## low-cristobalite SiO2(101) carrying 4.9 single (Q³) SiOH groups per 100 Å², reaction O-Zr(NEtMe)3* + H2 → O-ZrH(NEtMe)2* + HNEtMe (co-reactant's ligand exchange; following O-H* + Zr(NEtMe)4 → O-Zr(NEtMe)3* + HNEtMe; the grafted Zr is bonded to one O and one OH of the surface), simulation cell of area 1.63 nm²
RPBE//r2SCAN+rVV10 results
remark: not checked against measurements
E(pre-reaction complex) − E(surface) − E(gas-phase reactant): 0.02 eV
ΔE from infinitely separated reactants to infinitely separated products: 0.23 eV
ΔE from infinitely separated reactants to infinitely separated products for the best of the sites tested: 0.04 eV
ΔE_rxn from separated reactants to products still adsorbed on the surface: 0.08 eV
energy change on desorption of the product molecule (adsorbed → gas): 0.15 eV